DFT results

α-cristobalite SiO2(101) with 4.9 single silanols per nm², reaction O-SiH2(NMe2)* + NH3 → O-SiH2(NH2)* + HNMe2 (co-reactant's ligand exchange; following O-H* + SiH2(NMe2)2 → O-SiH2(NMe2)* + HNMe2; the grafted Si is bonded to one O of the surface), 1.63 nm² cell by RPBE//r2SCAN+rVV10 (remark: r2SCAN+rVV10 missed its lab check on barriers; a higher saddle may lie on the way) → activation barrier (from the adsorbed state) 1.00 eV, transition-state energy (relative to the separated reactants) 0.65 eV, reverse barrier (from the adsorbed products) 0.95 eV, overall barrier (largest rise from any state to a later one, desorption included) 1.00 eV